When LaFe3CoB4 (lanthanum iron cobalt boride) (Pc) is calculated with r²SCAN, the V/N is 11 Å3/atom. We ran r2SCAN+D4 on C3N3Cl3 (C2/c) and found that its lattice energy UL is 76.6 kJ/mol. We ran r²SCAN on Fe2HfN3 (iron hafnium nitride) (R3m) and found that its V/N is 12 Å3/atom. When KCuH2 (Fddd) is calculated with r²SCAN, the density ρ is 2.75 g/cm^3, the energy relative to competing phases is -30 meV/atom and the cohesive energy per atom is 2.55 eV per atom. When KCa2Tl intermetallic (Fm-3m) is calculated with HSE06 with spin-orbit coupling, the HSE06+SOC band gap is 0.26 eV, the ΔSO (HSE06+SOC) is 0.729 eV, the HSE06 spin splitting at the valence band maximum is 0.000 meV, the HSE06 valence-band-edge Rashba constant is 0.00 eV Å, the conduction-band-edge spin splitting calculated with HSE06 is 0.000 meV and the Rashba spin-orbit coupling parameter at the bottom of the conduction band in HSE06 is 0.00 eV Å. When Fe3SiO5 (C2/m) is calculated with r2SCAN+U, the formation energy per atom is -1.9 eV per atom. When Ca3Ni2Pb12 intermetallic (I4/mmm) is calculated with r²SCAN, the density ρ is 9.62 g/cm^3, the energy relative to competing phases is 64 meV/atom, the cohesive energy per atom is 3.13 eV per atom and the electronic density of states at the Fermi level N(EF) is 0.46 per eV per atom. We ran r2SCAN+U on Ba2FeTeO6 (I4/mmm) and found that its net magnetization is 0.0 Bohr magnetons per atom. When Li8Al3Si5 (lithium aluminum silicide) (P-43m) is calculated with GGA-PBE, the density ρ is 1.90 g/cm^3, the energy relative to competing phases is 208 meV/atom, the cohesive energy per atom is 2.91 eV per atom and the electronic density of states at the Fermi level N(EF) is 0.55 per eV per atom. We ran r2SCAN+U on Ti3O4 (titanium oxide) (I4_1/a) and found that its density ρ is 4.16 g/cm^3 and its energy relative to competing phases is 75 meV/atom. We ran r²SCAN on PmCuGe (P-6m2) (remark: 4f moments left out) and found that its net magnetization is 0.1 Bohr magnetons per atom. We ran r2SCAN+rVV10 on BiRb4SbCl12 (R-3m) and found that its net magnetization is 0.0 Bohr magnetons per atom. We ran GGA-PBE on ZrCuSi2 (zirconium copper silicide) (P4/nmm) and found that its density ρ is 5.61 g/cm^3, its energy relative to competing phases is 17 meV/atom, its cohesive energy per atom is 5.25 eV per atom and its electronic density of states at the Fermi level N(EF) is 0.40 per eV per atom. When Ni4Rh3Pt intermetallic (C222) is calculated with r²SCAN, the V/N is 13 Å3/atom. We ran GGA-PBE on U3Fe4Ge4 (Immm) and found that its largest site-resolved magnetic moment is 1.76 Bohr magnetons, its magnetization is 0.04 T and its absolute spin polarisation at the Fermi level is 65 %. We ran HSE on Ti2Cd4O (titanium cadmium oxide) (P-3m1) and found that its computed Eg is 0.0 eV. When NaBePO4 (I-4) is calculated with G0W0 from r2SCAN, the smallest direct quasiparticle gap from G0W0 on top of r2SCAN is 9.89 eV and the difference between the direct and fundamental band gaps (G0W0 from r2SCAN) is 0.11 eV. We ran DD-RSH-CAM with spin-orbit coupling on N2H8Br4 (P222_1) and found that its computed difference between the lowest direct and fundamental band gaps (E_dir − Eg) in DD-RSH-CAM is 0.00 eV. We ran GGA-PBE on Ti3O6B (P6_3/m) and found that its density ρ is 3.81 g/cm^3, its energy relative to competing phases is 113 meV/atom, its cohesive energy per atom is 6.78 eV per atom and its electronic density of states at the Fermi level N(EF) is 0.48 per eV per atom. We ran r²SCAN on Mn2Be3Si (manganese beryllium silicide) (R-3m) and found that its formation energy per atom is -0.3 eV per atom. We ran GGA-PBE on copper(I) tetrathiomolybdate (Cu2MoS4) (I-42m) and found that its net magnetization is 0.0 Bohr magnetons per atom. We ran r2SCAN+U on K3Mg2Cr2F12 (C2/c) and found that its V/N is 13 Å3/atom. We ran HSE on delafossite AgLuO2 (R-3m) and found that its net magnetization is 0.0 Bohr magnetons per atom. When ThTaN3 (R-3c) (compare: elements) is calculated with GGA-PBEsol, the PBEsol equilibrium volume is 12.88 Å3/atom and the PBEsol formation enthalpy ΔHf at 0 K is -1.554 eV per atom.